cubic double perovskite strontium aluminum niobate, uniaxial ε_[110] = +1.6%, ε⊥ = 0; HSE06+BSE; binding energy of the first direct exciton: 0.719 eV; refractive index at 589 nm including excitonic effects: 2.198
lutetium oxyfluoride (LuOF) [Pnma, #62], fixed ScOF cell; HSE06+BSE (remark: doubtful); binding energy of the first direct exciton: 1.232 eV; energy of the lowest optically active exciton: 6.534 eV; refractive index at 589 nm including excitonic effects: 1.898